Computed values

crystal	symmetry	case	theory	result
Al1 Cr8 Hf1 Ta2	P3m1	Zr at the Ta position (Zr_Ta) (next to 12 Cr, 3 Hf and 1 Ta), sublattice concentration 1/6	HSE12	DOS near E_F (about ±0.4 eV) 0.428 states/eV per atom
B3 Rh1 W3	Cmcm	neutral B monovacancy (V_B) (next to 1 B), 42-atom supercell	DFT (r2SCAN)	DOS near E_F (about ±0.4 eV) 0.420 states/eV per atom
LaZrGe	I4/mmm	Bi substituting for Ge, 1 in 10	r²SCAN+SOC	DOS near E_F (about ±0.4 eV) 1.184 states/eV per atom
As1 Ni2	Fm-3m	Ag at the Ni position (Ag_Ni), sublattice concentration 1/16	DFT (PBEsol)	DOS near E_F (about ±0.4 eV) 0.793 states/eV per atom
Ca2 Ni12 P7	P-6	Mg at the Ca position (Mg_Ca) (15-fold site), sublattice concentration 1/4	DFT (PBEsol)	DOS near E_F (about ±0.4 eV) 0.539 states/eV per atom
Al	I4/mmm	Pb substituting for Al, 1 in 36	TPSS	DOS near E_F (about ±0.4 eV) 0.390 states/eV per atom
Al4 Pt2 Rh1 Ru1	P4mm	Au at the Ru position (Au_Ru), sublattice concentration 1/4	hybrid DFT (HSE06)	DOS near E_F (about ±0.4 eV) 0.260 states/eV per atom
Au1 In2 Na3	Fd-3m	neutral In-on-Au antisite (In_Au), 24-atom supercell	DFT (LDA)	DOS near E_F (about ±0.4 eV) 0.345 states/eV per atom
TiIr2Ga	P4/mmm	Sn substituting for Ga, 1 in 8	DFT (r2SCAN)	DOS near E_F (about ±0.4 eV) 0.503 states/eV per atom
Ge3 Mo12 Pt1	Pmmm	Ga at the Ge position (Ga_Ge) (site 2 of 2), sublattice concentration 1/6	hybrid DFT (HSE06)	DOS near E_F (about ±0.4 eV) 0.404 states/eV per atom
Br1 Co1 Te1	Pmmn	-	hybrid DFT (HSE06)	DOS near E_F (about ±0.4 eV) 0.263 states/eV per atom; degree of spin polarisation around E_F -12.66 %; maximum spin magnetic moment on a single atom 0.951 μB
Ge3 La8 Se5	R-3m	neutral Ge monovacancy (V_Ge), 32-atom supercell	DFT (PBEsol)	DOS near E_F (about ±0.4 eV) 0.487 states/eV per atom
S7 Se1 Ta2 W2	Cm	-	HSE12s	DOS near E_F (about ±0.4 eV) 0.196 states/eV per atom
Ge1 Sb1 Te3	-	Pb at the Sb position (Pb_Sb) in a sheet, sublattice concentration 1/8	v2-sregTM	DOS near E_F (about ±0.4 eV) 0.525 states/eV per atom
Ag3 Mn3 Se8 V1	R-3m	neutral Se monovacancy (v_Se) (6-fold site), 30-atom supercell	DFT (r2SCAN)	DOS near E_F (about ±0.4 eV) 0.334 states/eV per atom; degree of spin polarisation around E_F 95.31 %; net magnetic moment of the simulation cell (spin only) 28 μB; maximum spin magnetic moment on a single atom 4.206 μB
Pd1 Sn5	Fmmm	Au at the Pd position (Au_Pd), sublattice concentration 1/4	HSEsol	DOS near E_F (about ±0.4 eV) 0.394 states/eV per atom